## Ge3Si (space group C2/m, no. 12), -0.8% equibiaxial strain in (100)
PET-OMAD-S (machine-learned potential) results
remark: without LO-TO splitting
maximum zone-center phonon frequency (no LO-TO splitting): 455 1/cm